DFT results

Calculations on a cluster of 6 copper atoms on the (101) face of α-cristobalite SiO2 bearing 4.9 silicon-hydrogen bonds per square nanometer (most stable structure located, not reacted with the substrate) with HSE06+D3(BJ)//r²SCAN+rVV10 (remark: the same calculation in r2SCAN+rVV10 missed its lab check; rests on an intact structure that is metastable against reacting with the surface) yield an energy gain per atom on clustering of isolated adatoms (positive if clustering is favourable) of 1.78 eV, an average binding energy per atom of the supported cluster, free-atom reference (positive = bound) of 1.93 eV and an energy to split into supported clusters of 4 and 2 atoms of 2.43 eV.
Calculations on the reaction HF(g) → F(surface) + 1/2 H2(g) on InP(110) + 4.1 F/nm² (adsorbed on the bare surface) (1.47 nm² supercell) with r²SCAN+rVV10 (remark: this method missed its lab check on metals; a rebuilt layer, which a real surface needn't reach) yield a mean energy of reaction for building up this coverage from zero of -0.69 eV.
Calculations on a primary N recoil in hexagonal AlN (P6_3mc) (wurtzite (B4), 4-fold coordinated by Al, 192-atom box at 0 K, initial momentum about 3° from antiparallel to one atom-to-neighbor bond vector, 68° from the bond vector toward a neighbor, polar angle 106° from the c axis, with the N atom 4.1 Å ahead lying 1.4 Å off the recoil axis) with r²SCAN molecular dynamics yield a maximum PKA displacement at a recoil energy of 11.9 eV of 1.81 Å, a maximum PKA displacement at a recoil energy of 14.3 eV of 2.18 Å, a maximum PKA displacement at a recoil energy of 17.2 eV of 3.13 Å, a maximum PKA displacement at a recoil energy of 20.6 eV of 4.15 Å, a maximum PKA displacement at a recoil energy of 22.6 eV of 4.96 Å and a maximum PKA displacement at a recoil energy of 24.8 eV of 5.24 Å.
With HSE06 on r²SCAN geometries, we obtain for an O atom (bonded to 2 In and 2 Zn; 3.14 Å from the defect) at an O vacancy holding two H (charge 0; as two H on metals; the missing O was bonded to 3 In; nearest metals In at 1.9 Å, In at 2.2 Å, In at 2.3 Å, Zn at 2.9 Å and Zn at 3.2 Å) in amorphous phase of In-Ga-Zn-O with 4:2:3 cation stoichiometry (remark: such values missed their lab check; a learned potential made the glass) a ¹⁷O quadrupolar coupling constant C_Q of 2.04 MHz.
Calculations on an O atom (bonded to 2 Ga and 1 Zn at 1.82 to 1.94 Å) in low-density amorphous InGaZnO4 (5.53 g/cm³) (undefected host, quenched structure no. 1) with r²SCAN with semicore states (remark: such values missed their lab check; a learned potential made the glass) yield a ¹⁷O quadrupolar coupling constant C_Q of 4.76 MHz.
Calculations on an O atom (bonded to 1 Si at 1.66 Å and 2 Hf at 2.06 to 2.32 Å; 2.9 Å from the defect's centre; 0.2 Å into the amorphous SiO2 from the interface) at interstitial O (charge -2; 0.6 Å into the amorphous SiO2 from the interface) in a stack of orthorhombic-phase (100) HfO2 on top of a-SiO2 with r²SCAN ΔSCF on HSE06 geometries (remark: atoms' shifts narrowly missed their lab check; one small model of the interface; includes this model's interface dipole) yield a core-level O 1s binding-energy shift (relative to the mean line inside the orthorhombic HfO2 without the defect) of 0.68 eV.
With GGA-PBEsol, we obtain for the Al vacancy on Al-terminated L10 TiAl(111) (unreconstructed surface, lowest-energy termination) (remark: not checked against measurements; a lower form of the defect may exist; this ideal face wouldn't be stable in equilibrium) an E_f^eff at 300 °C (relative to stoichiometric bulk) of -0.11 eV.
With r²SCAN+rVV10//rev-vdW-DF2, we obtain for CHNH2(ads) → NH2(ads) + CH(ads) on δ-Ni2Si(100) with Ni termination, axes b < a < c (remark: not checked against measurements) a Δ_rE for separately adsorbed species of -0.43 eV.
Calculations on the reaction Ge2H6 → Ge2H5* + H* (with the H going to the surface's N, opening one of the surface's Si-N bonds) on amorphous Si3N4 with 4.3 NH2 and 4.3 NH per nm² (1.16 nm² cell) with ωB97M-V//r²SCAN+rVV10 (remark: not checked against measurements; its edge-sharing tetrahedra may be unusually reactive; one patch of a glass that a learned potential made; the slab has a lower form) yield a reaction energy with the products still adsorbed, referenced to the separated reactants of -0.01 eV.
Calculations on wurtzite Al0.83Sc0.17N with Gd on 16.7% of the cation sites (stress-free, one quasi-random Al32Sc8Gd8N48 cell) with GGA-PBEsol yield a static k value perpendicular to the c-axis at fixed strain of 10.82 and an ε_33^S (static) of 13.86.
Calculations on Ta-site Ti in amorphous Cu50Ta50 (averaged over the different sites) with PBEsol on r²SCAN geometries (remark: not checked against measurements; a learned potential made the glass; only 2 sites gave a value) yield a substitution energy relative to bulk Ti and bulk Ta of -0.24 eV.
With CCSD(T)//ωB97X-D3(BJ), we obtain for dissociative electron ionisation of isolated TeO2(OH) (products: TeO2, OH⁺, 2 e⁻) (remark: not checked against measurements) a thermochemical threshold E_th(0 K) of 14.33 eV.
With r²SCAN, we obtain for an unsupported nanowire of diameter 0.6 nm with its axis along [110], made of cubic Mo (Im-3m) (8 atoms in one repeat length) (remark: magnetic here, unlike the bulk, perhaps spuriously; functionals differ widely on its moments; another spin state competes) a smeared DOS at E_F (Fermi level inside the gap) of 0.475 states/(eV atom).
Calculations on dissociative electron ionisation of isolated TiF3(NH3) (products: TiF3, NH3⁺, 2 e⁻) with B2GP-PLYP-D3(BJ)//ωB97X-D3(BJ) (remark: not checked against measurements) yield a thermochemical threshold E_th(0 K) of 11.09 eV.
With HSE06 (partly with r²SCAN force constants) + T-matrix and Boltzmann transport, we obtain for the point defect Nb_Mg in B1 MgO (neutral defect with 3 unpaired electrons, concentration 1 × 10²⁰ cm⁻³) (remark: the same calculation in r2SCAN missed its lab check; leaves out scattering by the defect's spin or reorientation) an average inverse relaxation time for phonon-defect scattering at 2 THz (mass term only) of 1.0 ns⁻¹, an average inverse relaxation time for phonon-defect scattering at 3 THz (mass term only) of 9.8 ns⁻¹, an average inverse relaxation time for phonon-defect scattering at 4 THz (mass term only) of 100 ns⁻¹, an average inverse relaxation time for phonon-defect scattering at 6 THz (mass term only) of 100 ns⁻¹, an average inverse relaxation time for phonon-defect scattering at 8 THz (mass term only) of 31 ns⁻¹ and an average inverse relaxation time for phonon-defect scattering at 12 THz (mass term only) of 20 ns⁻¹.
With r²SCAN, we obtain for hexagonal Ti2InC (P6_3/mmc) (remark: not checked against measurements) a ballistic-limit conductance per cross-sectional area, current crossing the (0001) plane of 0.142 ×10¹⁵ S/m², a ballistic-limit conductance per cross-sectional area, current crossing the (10-10) plane of 0.466 ×10¹⁵ S/m², a ballistic-limit conductance per cross-sectional area, current crossing the (11-20) plane of 0.437 ×10¹⁵ S/m², a ballistic-limit conductance per cross-sectional area, current crossing the (10-11) plane of 0.460 ×10¹⁵ S/m² and an orientation-averaged ballistic conductance per unit area of 0.379 ×10¹⁵ S/m².